First-principles data

PBEsol run on B1 PbS, started as rocksalt finished: compression modulus = 60 GPa; vs measured: bulk modulus = 52.9 GPa
PBE run on CoPdGeSi in Pm finished: formation energy per atom = -0.37 eV/atom